First-principles data

Crystal & Space group & Method & Theoretical density [g cm⁻³] & avg. NN distance r$_{NN}$ [Å] & a-axis length [Å] & Lattice parameter b [Å] & Length of lattice vector c [Å] & Mean bond length between the Pd site and its 12 nearest neighbours [Å] \\
\hline
intermetallic Au$_{3}$Pd & Pmmn, no. 59 & r²SCAN & 17.13 & 2.832 & 4.789 & 5.745 & 4.915 & 2.879 \\